Within r²SCAN, an O atom (bonded to 3 Zn; to 4 Zn without the defect; 2.99 Å from the defect) at an O vacancy holding one H (charge -1; as H on metal; the missing O was bonded to 4 Zn; nearest metals Zn at 1.9 Å, Zn at 1.9 Å, Zn at 2.0 Å, Zn at 2.5 Å and In at 3.0 Å) in amorphous In-Zn oxide (In:Zn = 1:5) (remark: not checked against measurements; a learned potential made the glass; it may ionize in a larger cell; metals trap two of the electrons, and in HSE06 such forms are almost never as stable as charge +1; without the cell's charged background, about 0.2 eV higher per unit of positive charge; with the core hole its sign may differ) is found to have a ΔEB(O 1s, initial state) with respect to the pristine-film O average of -0.23 eV and a ΔEB(O 1s, initial state) with respect to the same site in the defect-free cell of -0.30 eV.
Within r²SCAN, an O atom (bonded to 1 Ga and 2 Zn; 3.22 Å from the defect) at an O vacancy (charge +2; the missing O was bonded to 1 Ga and 2 Zn; nearest metals Zn at 2.4 Å, Ga at 2.4 Å, Zn at 3.0 Å, Zn at 3.2 Å and Zn at 3.5 Å) in amorphous Ga-Zn oxide (Ga:Zn = 1:2) (remark: not checked against measurements; a learned potential made the glass; without the cell's charged background, about 0.2 eV higher per unit of positive charge; with the core hole its sign may differ) is found to have a ΔEB(O 1s, initial state) with respect to the pristine-film O average of 0.08 eV and a ΔEB(O 1s, initial state) with respect to the same site in the defect-free cell of 0.69 eV.
Within r²SCAN, an O atom (bonded to 3 Ga; 3.64 Å from the defect) at an O vacancy holding one H (charge -1; as H on metal; the missing O was bonded to 1 In, 1 Ga and 1 Zn; nearest metals Ga at 1.8 Å, Zn at 2.1 Å, In at 2.6 Å, Zn at 3.0 Å and Ga at 3.2 Å) in a-In–Ga–Zn–O with cation ratio In:Ga:Zn = 1:2:1 (remark: not checked against measurements; a learned potential made the glass; it may ionize in a larger cell; metals trap two of the electrons, and in HSE06 such forms are almost never as stable as charge +1; without the cell's charged background, about 0.2 eV higher per unit of positive charge; with the core hole its sign may differ) is found to have a ΔEB(O 1s, initial state) with respect to the pristine-film O average of 0.42 eV and a ΔEB(O 1s, initial state) with respect to the same site in the defect-free cell of -0.06 eV.
Within r²SCAN, an O atom (neighbours Zn at 1.95 Å (which has 5 O), In at 2.10 Å (6 O), In at 2.20 Å (5 O), In at 2.36 Å (6 O); 2.47 Å from the defect) at interstitial H (charge -1; as H on metal; nearest metals Zn at 2.0 Å, In at 2.0 Å, Zn at 2.0 Å, Zn at 2.3 Å and Zn at 3.1 Å) in amorphous In-Zn-O with In:Zn = 2:1 (remark: not checked against measurements; a learned potential made the glass; it may ionize in a larger cell; usually not the lowest form at this charge; without the cell's charged background, about 0.2 eV higher per unit of positive charge; with the core hole its sign may differ) is found to have a ΔEB(O 1s, initial state) with respect to the pristine-film O average of -0.35 eV and a ΔEB(O 1s, initial state) with respect to the same site in the defect-free cell of -0.32 eV.
An O atom (bonded to 2 In, 1 Ga and 1 Zn; 3.18 Å from the defect) at an O vacancy holding one H (charge +1; as H on metal; the missing O was bonded to 1 In, 2 Ga and 1 Zn; nearest metals Ga at 1.9 Å, In at 2.4 Å, Zn at 2.5 Å, Ga at 2.6 Å and Ga at 3.5 Å) in a-In–Ga–Zn–O with cation ratio In:Ga:Zn = 3:2:1 was studied in r²SCAN (remark: not checked against measurements; a learned potential made the glass; without the cell's charged background, about 0.2 eV higher per unit of positive charge; with the core hole its sign may differ), where its ΔEB(O 1s, initial state) with respect to the pristine-film O average equals -0.01 eV and its ΔEB(O 1s, initial state) with respect to the same site in the defect-free cell equals 0.07 eV.
An O atom (bonded to 1 Ga and 2 Zn; 3.01 Å from the defect) at interstitial H (charge -1; as H on metal; nearest metals Ga at 1.6 Å, Zn at 2.0 Å, Ga at 3.1 Å, Zn at 3.1 Å and Zn at 3.2 Å) in amorphous Ga-Zn-O with Ga:Zn = 5:1 was studied in r²SCAN (remark: not checked against measurements; a learned potential made the glass; usually not the lowest form at this charge; includes a lasting rearrangement of the glass; without the cell's charged background, about 0.2 eV higher per unit of positive charge; with the core hole its sign may differ), where its ΔEB(O 1s, initial state) with respect to the pristine-film O average equals -0.55 eV and its ΔEB(O 1s, initial state) with respect to the same site in the defect-free cell equals 0.01 eV.
Within r²SCAN, an O atom (bonded to 2 In and 2 Zn; 3.09 Å from the defect) at an O vacancy holding one H (charge -1; as H on metal; the missing O was bonded to 1 In, 1 Ga and 1 Zn; nearest metals Zn at 1.5 Å, In at 2.1 Å, Ga at 2.5 Å, Zn at 3.3 Å and Zn at 3.4 Å) in a-In–Ga–Zn–O with cation ratio In:Ga:Zn = 5:1:3 (remark: not checked against measurements; a learned potential made the glass; it may ionize in a larger cell; metals trap two of the electrons, and in HSE06 such forms are almost never as stable as charge +1; without the cell's charged background, about 0.2 eV higher per unit of positive charge; with the core hole its sign may differ) is found to have a ΔEB(O 1s, initial state) with respect to the pristine-film O average of -0.01 eV and a ΔEB(O 1s, initial state) with respect to the same site in the defect-free cell of -0.29 eV.
An O atom (bonded to 1 Ga and 2 Zn; 3.94 Å from the defect) at an O vacancy holding one H (charge +1; as H on metal; the missing O was bonded to 1 Ga and 2 Zn; nearest metals Zn at 1.8 Å, Ga at 1.8 Å, Ga at 2.8 Å, Zn at 2.9 Å and Zn at 3.4 Å) in a-In–Ga–Zn–O with cation ratio In:Ga:Zn = 1:3:6 was studied in r²SCAN (remark: not checked against measurements; a learned potential made the glass; without the cell's charged background, about 0.2 eV higher per unit of positive charge; with the core hole its sign may differ), where its ΔEB(O 1s, initial state) with respect to the pristine-film O average equals -0.07 eV and its ΔEB(O 1s, initial state) with respect to the same site in the defect-free cell equals -0.05 eV.
Within r²SCAN, an O atom (bonded to 2 In and 1 Ga; 3.58 Å from the defect) at interstitial H (charge -1; as a hydroxyl; nearest metals In at 2.4 Å, Ga at 2.6 Å, In at 2.6 Å, In at 2.7 Å and In at 2.8 Å) in amorphous In-Ga oxide (In:Ga = 3:1) (remark: not checked against measurements; a learned potential made the glass; it may ionize in a larger cell; metals trap two of the electrons, and in HSE06 such forms are almost never as stable as charge +1; without the cell's charged background, about 0.2 eV higher per unit of positive charge; with the core hole its sign may differ) is found to have a ΔEB(O 1s, initial state) with respect to the pristine-film O average of -0.18 eV and a ΔEB(O 1s, initial state) with respect to the same site in the defect-free cell of 0.06 eV.
Within r²SCAN, an O atom (bonded to 3 Ga; 2.68 Å from the defect) at an O vacancy holding one H (charge +1; as H on metal; the missing O was bonded to 1 In and 2 Ga; nearest metals Ga at 1.9 Å, Ga at 1.9 Å, In at 2.4 Å, In at 3.4 Å and Ga at 3.5 Å) in amorphous In-Ga oxide (In:Ga = 1:1) (remark: not checked against measurements; a learned potential made the glass; without the cell's charged background, about 0.2 eV higher per unit of positive charge; with the core hole its sign may differ) is found to have a ΔEB(O 1s, initial state) with respect to the pristine-film O average of 1.36 eV and a ΔEB(O 1s, initial state) with respect to the same site in the defect-free cell of 0.38 eV.
An O atom (bonded to 1 Ga and 3 Zn; to 1 Ga and 2 Zn without the defect; 2.62 Å from the defect) at an O vacancy with one H 4.1 Å away (charge -1; as H on metal; the missing O was bonded to 2 Ga and 1 Zn; the metals nearest to the vacant site are In at 2.0 Å, In at 2.1 Å, In at 2.4 Å, Ga at 2.8 Å and Ga at 3.5 Å) in InGaZnO4 in the amorphous state was studied in r²SCAN (remark: not checked against measurements; a learned potential made the glass; it may ionize in a larger cell; metals trap two of the electrons, and in HSE06 such forms are almost never as stable as charge +1; without the cell's charged background, about 0.2 eV higher per unit of positive charge; with the core hole its sign may differ), where its ΔEB(O 1s, initial state) with respect to the pristine-film O average equals -0.21 eV and its ΔEB(O 1s, initial state) with respect to the same site in the defect-free cell equals 0.46 eV.
An O atom (bonded to 2 Ga and 2 Zn; 2.51 Å from the defect) at an O vacancy holding two H (charge 0; as two H on metals; the missing O was bonded to 2 Ga and 2 Zn; nearest metals Ga at 2.2 Å, Ga at 2.4 Å, Zn at 2.5 Å, Zn at 2.6 Å and Ga at 3.6 Å) in amorphous Ga-Zn-O with Ga:Zn = 2:1 was studied in r²SCAN (remark: not checked against measurements; a learned potential made the glass; with the core hole its sign may differ), where its ΔEB(O 1s, initial state) with respect to the pristine-film O average equals -0.17 eV and its ΔEB(O 1s, initial state) with respect to the same site in the defect-free cell equals -0.12 eV.